Simulation summary

formula & case & method & remark & highest harmonic frequency of the guest (host atoms fixed) [cm⁻¹] & 2nd largest harmonic wavenumber of the guest species with the host immobilized [cm⁻¹] \\
\hline
amorphous ZrO2 & one He atom, at one cell's bottleneck, in a ring of 4 Zr and 4 O atoms, centred 0.52 Å from the nearest atom of the undisturbed glass, closest contact He to O 2.23 Å, at the transition state & r2SCAN+rVV10 & a learned potential made the glass; bonds of the glass change & 560 & 430 \\
amorphous SiBCN with 8 at.% H (Si$_{28}$B$_{24}$N$_{54}$C$_{8}$H$_{10}$ model) & one Ne atom, TS, one cell's bottleneck, 7 Si/2 B/9 N ring, center 1.73 Å from nearest pristine-glass atom, min. contact 1.84 Å (Ne–H) & r2SCAN+rVV10 & the glass is a bond-switching model; the top is approximate, as no saddle converged & 240 & 80 \\